formula & theory & remark & result \\
\hline
single Cu adatom on the Ta(110) surface whose outermost layer is one-quarter Si & transition-state theory on r2SCAN+rVV10 & not checked against measurements; probably depends on the cell's size; the added element's arrangement is assumed; the prefactor is assumed, and may be tenfold off & per-path rate constant for adatom exchange with a surface atom at 25 °C 170 s⁻¹; per-path rate constant for adatom exchange with a surface atom at 100 °C 21000 s⁻¹; per-path rate constant for adatom exchange with a surface atom at 250 °C 4.9e+06 s⁻¹; per-path rate constant for adatom exchange with a surface atom at 400 °C 1e+08 s⁻¹ \\
W/Au(111) (single adatom, 1.5% biaxial tensile strain) & transition-state theory on RPBE with r2SCAN+rVV10's prefactor & not checked against measurements; the adatom is metastable, as it's lower once it enters or rearranges the surface; the prefactor is assumed, and may be tenfold off & per-path rate constant for adatom exchange with a surface atom at 25 °C 1.1e+11 s⁻¹ \\
single W adatom on the Cu(111) surface whose outermost layer is one-quarter Sn & transition-state theory on PBEsol with r2SCAN+rVV10's prefactor & not checked against measurements; the adatom is metastable, as it's lower once it enters or rearranges the surface; functionals disagree on its spin; the added element's arrangement is assumed; the prefactor is assumed, and may be tenfold off & per-path rate constant for adatom exchange with a surface atom at 25 °C 1.6e-05 s⁻¹; per-path rate constant for adatom exchange with a surface atom at 100 °C 0.044 s⁻¹; per-path rate constant for adatom exchange with a surface atom at 250 °C 380 s⁻¹; per-path rate constant for adatom exchange with a surface atom at 400 °C 58000 s⁻¹ \\
single Pb atom adsorbed on Pd(100) & transition-state theory on RPBE with PBEsol's prefactor & the same calculation in r2SCAN+rVV10 missed its lab check on barriers; the slab's magnetism may be an artefact; the prefactor is assumed, and may be tenfold off & per-path rate constant for adatom exchange with a surface atom at 25 °C 0.00068 s⁻¹; per-path rate constant for adatom exchange with a surface atom at 100 °C 0.85 s⁻¹; per-path rate constant for adatom exchange with a surface atom at 250 °C 2900 s⁻¹; per-path rate constant for adatom exchange with a surface atom at 400 °C 270000 s⁻¹ \\
a single Ir adatom on one layer of pseudomorphic Cu on Ir(111) & transition-state theory on RPBE with r2SCAN+rVV10's prefactor & not checked against measurements; it's partly embedded in the top layer; the added element's arrangement is assumed; the prefactor is assumed, and may be tenfold off; only a scale, as the barrier is under 3 kT & per-path rate constant for adatom exchange with a surface atom at 25 °C 5.3e+11 s⁻¹; per-path rate constant for adatom exchange with a surface atom at 100 °C 8.7e+11 s⁻¹; per-path rate constant for adatom exchange with a surface atom at 250 °C 1.5e+12 s⁻¹; per-path rate constant for adatom exchange with a surface atom at 400 °C 2.1e+12 s⁻¹ \\